DFT results

surface-fluorinated (-111)-oriented monoclinic HfO2 (fluorine areal density 18.3 nm⁻²), surface Hf atom (bonded to 4 F and 4 O; 2.2 Å below the adsorbate-free surface's top heavy atom) beside intact adsorbed Mo(CO)6, adsorbate coverage of 0.76 per nm² | HSE06 ΔSCF on r2SCAN+rVV10 geometries (remark: its lab check passed, but had no case like this; the surface is metastable, as it has a lower form; a bond of the surface opens; less sure, as electrons probably drifted into a level that the hole pulls down; less sure for a transition metal in a compound) | Hf 4f7/2 relative binding energy (substrate line set to zero): 0.98 eV